Simulation summary

At the PBEsol+SOC level, CdPbSe3Sn in I4mm shows a density of states within about 0.2 eV of the Fermi energy of 0.080 states/eV per atom.